Ca3CuN2O [P4/mmm], (110) surface, 7.4 Å film by hybrid DFT (HSE06) => DOS within ~0.2 eV of EF 0.282 states/eV per atom